Crystal; Space group; Case; Method; Lattice parameter a [Å]; b-axis lattice constant [Å]; c lattice constant [Å]; Crystallographic density D_x [g/cc]; Mean nearest-neighbor separation [Å]; Shortest Rh nearest-neighbour distance [Å]
orthorhombic intermetallic Ru11Rh; Amm2; -1.2% (010) biaxial strain; r²SCAN; 8.430; 2.724; 13.89; 12.65; 2.609; 2.631